{"formula": "RbCuThS3", "sg": "No. 63", "xc": "r²SCAN+rVV10", "effective hole mass parallel to a [m_0]": 0.95, "c-axis hole mass m_h,c [m_0]": 3.4, "hole effective mass along b [m_0]": 17}
{"formula": "RbFeTeO6", "sg": "P312", "xc": "r²SCAN+U", "in-plane (ab) hole effective mass [m_0]": 7.3, "c-axis hole mass m_h,c [m_0]": 29}
{"formula": "C13H14N4OS", "sg": "No. 4", "xc": "r²SCAN+rVV10", "hole mass 5° off the c-axis [m_0]": 24, "hole effective mass along b [m_0]": 31}
{"formula": "C3H6N10O2", "sg": "No. 7", "xc": "r²SCAN+rVV10", "hole effective mass along b [m_0]": 7.6, "m_h at 34° to [100] [m_0]": 14, "hole mass m_h at 23 degrees from [101] [m_0]": 15}
{"formula": "C11H7ClN4O", "sg": "No. 2", "xc": "r²SCAN+rVV10", "hole effective mass m_h* at 3° from the (001) normal [m_0]": 2.3, "hole mass m_h at 3 degrees from [110] [m_0]": 5.0, "hole mass m_h at 25 degrees from [1−10] [m_0]": 16}
{"formula": "C7H8O4", "sg": "P21/c", "xc": "r²SCAN+rVV10", "hole effective mass along b [m_0]": 2.5, "m_h at 4° to [100] [m_0]": 46}
{"formula": "Sc2ZrF11", "sg": "No. 72", "xc": "r2SCAN", "effective hole mass parallel to a [m_0]": 3.8, "c-axis hole mass m_h,c [m_0]": 4.3, "hole effective mass along b [m_0]": 5.1}
{"formula": "Li6NiO4", "sg": "No. 59", "xc": "r²SCAN+U", "hole effective mass along b [m_0]": 2.1, "effective hole mass parallel to a [m_0]": 22, "c-axis hole mass m_h,c [m_0]": 33}
{"formula": "SrInI2Br", "sg": "Cmcm", "xc": "r²SCAN+rVV10", "hole effective mass along b [m_0]": 1.2, "effective hole mass parallel to a [m_0]": 1.4, "c-axis hole mass m_h,c [m_0]": 1.9}
{"formula": "CoCrO4", "sg": "Cmcm", "xc": "r²SCAN+U", "hole effective mass along b [m_0]": 1.9, "effective hole mass parallel to a [m_0]": 1.9, "c-axis hole mass m_h,c [m_0]": 3.6}
{"formula": "MnMoF6", "sg": "R-3", "xc": "r²SCAN+U", "in-plane (ab) hole effective mass [m_0]": 4.9, "c-axis hole mass m_h,c [m_0]": 4.9}
{"formula": "CuReF6", "sg": "No. 9", "xc": "r2SCAN", "hole mass 19° off the c-axis [m_0]": 4.8, "hole effective mass along b [m_0]": 6.2, "hole effective mass at 19° from the a* axis [m_0]": 9.2}
{"formula": "RbHB2P2O9", "sg": "P21/c", "xc": "r2SCAN", "m_h at 2° to [100] [m_0]": 9.8}
{"formula": "NiAl2S4", "sg": "No. 74", "xc": "r2SCAN", "hole effective mass along b [m_0]": 0.31, "c-axis hole mass m_h,c [m_0]": 1.2, "effective hole mass parallel to a [m_0]": 13}
{"formula": "GdMo2SbO9", "sg": "No. 15", "xc": "r2SCAN", "[10−1] hole mass [m_0]": 7.1, "hole mass m_h at 11 degrees from [101] [m_0]": 18}
{"formula": "Fe2SnCl8", "sg": "No. 12", "xc": "r²SCAN+U+rVV10", "m_h at 12° to [100] [m_0]": 1.5, "hole effective mass along b [m_0]": 7.5, "hole effective mass m_h* at 12° from the (001) normal [m_0]": 8.4}